{"formula": "A15 Nb3Pt", "sg": "Pm-3n", "xc": "DFT-r2SCAN", "Poisson's ratio (Hill average)": 0.321, "longitudinal speed of sound in a polycrystal [km/s]": 5.425, "transverse speed of sound in a polycrystal [km/s]": 2.785, "elastic Debye temperature [K]": 359.4}
{"formula": "AlSiSe", "sg": "R3̄m, #166", "xc": "rev-vdW-DF2", "calculated smallest direct gap [eV]": 1.446}
{"formula": "RbNaZnO₂", "sg": "C2/c, #15", "xc": "DD-r2SCANH", "calculated band gap [eV]": 4.99}
{"formula": "PtZn", "sg": "P4/nmm, #129", "xc": "r2SCAN+SOC", "density of states within about 0.2 eV of the Fermi level [states/eV per atom]": 0.380, "mean Fermi velocity [10⁵ m/s]": 6.433}